Computed values

Formula; Functional; Remark; Ev(SnS2) - Ev(PdS2) [eV]
PdS2/SnS2 heterobilayer; r²SCAN+rVV10 with HSE06 band edges; this method failed a lab check: barrier for holes; -1.13